Calculated properties

* Ag8In8AsTe7Se8 in C2: HSEsol net spin moment 0.0 μB/atom
* CaZnSiO4·H2O in Cc: PBEsol net spin moment 0.0 μB/atom
* Ca-Ni-Zn compound Ca2Ni2Zn in Immm: r2SCAN+rVV10 net spin moment 0.0 μB/atom
* KZn4P3 in P4/mmm: r²SCAN net spin moment 0.0 μB/atom
* LiGdMo2O8 in I-4: r²SCAN (remark: the magnetic order is undecided) net spin moment 0.6 μB/atom
* Hg3SeS2 in Cc: HSE06 net spin moment 0.0 μB/atom
* TcAl15C8 in P3m1: r²SCAN (remark: the magnetic order is undecided) net spin moment 0.0 μB/atom
* Cs-K compound CsK2 in Fd-3m: r2SCAN+rVV10 net spin moment 0.0 μB/atom
* Lu-Cu-Ag compound Lu2Cu2Ag in P4/mbm: r²SCAN net spin moment 0.0 μB/atom
* Y-Fe-Al compound Y3Fe4Al2 in P-1: r²SCAN net spin moment 0.0 μB/atom
* Cu2AuAsTe4 in I-42m: r2SCAN+rVV10 net spin moment 0.0 μB/atom
* calcium vanadium oxide CaV3O8 in P2_1/m: r²SCAN net spin moment 0.0 μB/atom
* vanadium molybdenum oxide V3MoO6 in R3: r2SCAN+U net spin moment 0.0 μB/atom
* La-Cu-Zn compound LaCu3Zn2 in Cmcm: r²SCAN net spin moment 0.0 μB/atom
* calcium magnesium iron oxide Ca4MgFe8O17 in P1: r2SCAN+U+rVV10 (remark: the magnetic order is undecided) net spin moment 0.3 μB/atom
* calcium ruthenium oxide Ca3Ru2O7 in I4/mmm: r²SCAN (remark: the magnetic order is undecided) net spin moment 0.3 μB/atom